Simulation summary

- tetragonal Y2PdIn (P4/mmm): DFT-r2SCAN unscreened plasma energy of free electrons 4.45 eV, least unscreened plasma energy over polarisations 4.39 eV, lowest plasmon 11.71 eV, plasmonic quality −ε1/ε2 at 633 nm 0.02, sunlight absorbed by an opaque piece 47 %, daylight through a 10 nm film 40 %
- tetragonal LaY5Mg4 (P4/mmm): DFT-r2SCAN log moment slope with log volume 2.49, hydrostatic bulk modulus 38.4 GPa